| formula | symmetry | case | functional | result |
|---|---|---|---|---|
| Ba2Au7As | P-4m2 | - | DFT-r2SCAN | unscreened plasma energy of free electrons 2.71 eV; least unscreened plasma energy over polarisations 2.09 eV; plasmonic quality −ε1/ε2 at 633 nm 0.16; sunlight absorbed by an opaque piece 44 %; daylight through a 10 nm film 27 %; width of hyperbolic range 0.00 eV |
| Mg3AuN | Pm-3m | gold-197 Mössbauer spectra | DFT-r2SCAN | quadrupole splitting (Au) 0.00 mm/s |
| Cd2GeS4 | I-42m | - | r2SCAN+rVV10 | field gradient Vzz (S) 11.8 ×10²¹ V/m²; field gradient's asymmetry (S) 0.65; quadrupole coupling size (S) 19.9 MHz; highest NQR line (S) 10.6 MHz |
| Mg2Pd9Sb | P4/mmm | - | DFT-r2SCAN | resistivity times mean free path along worst axis 13.8 ×10⁻¹⁶ Ω m² |
| SrRuGe3 | P63/mmc | - | DFT-r2SCAN | absorption of a small sphere in water (400 to 700 nm) 7.2 μm²/μm³; absorption of a small sphere in water (700 to 1350 nm) 2.5 μm²/μm³ |
| Pd6PtZn5 | Immm | - | DFT-r2SCAN | resistivity times mean free path along worst axis 18.3 ×10⁻¹⁶ Ω m² |
| C34H28CoN4O10 | P-1 | - | DFT-HSE06 | theoretical band gap 2.2 eV |
| RhSi2O(PO4)3 | P321 | - | DFT-r2SCAN | electrons per atom (filled shells, Rh 4d) 7.2; band centre from the valence band top (filled shells, Rh 4d) -1.89 eV; electrons per atom (filled shells, Si 3p) 0.9; band centre from the valence band top (filled shells, Si 3p) -7.86 eV; electrons per atom (filled shells, P 3p) 1.0; band centre from the valence band top (filled shells, P 3p) -7.14 eV |
| Cs2WBr2Cl4 | I4/mmm | - | r2SCAN+U+rVV10 | mean spins with what they induce (W) 2 μB |
| Ni6CuSn | P-6m2 | - | DFT-r2SCAN | nearest neighbours (Ni–Ni) 2.42 Å; nearest neighbours (Ni–Cu) 2.54 Å; nearest neighbours (Ni–Sn) 2.56 Å |
| HfTi2Se4 | C2/m | - | DFT-r2SCAN | mean Bader charge (Hf) 1.87 e; mean Bader charge (Ti) 1.43 e; mean Bader charge (Se) -1.18 e |
| Y2Mg2Ni15 | R-3m | - | DFT-r2SCAN | electrons per atom (filled shells, Y 4d) 2.3; band centre from the Fermi level (filled shells, Y 4d) -2.80 eV; electrons per atom (filled shells, Ni 3d) 8.9; band centre from the Fermi level (filled shells, Ni 3d) -2.00 eV |